| compound | space group | method | calculated E_gap [eV] |
|---|---|---|---|
| Rb4Sn3Cl10 | I4/mmm | HSE06 | 1.49 |